B<sub>5</sub>O<sub>12</sub>Tm<sub>3</sub> (space group Pmna), H in an interstitial position
functional: DFT-HSE06
remark: 4f levels left out
(−1/+1) defect level above the top of the valence band: 5.09 eV
(−1/+1) defect level below the bottom of the conduction band: 2.08 eV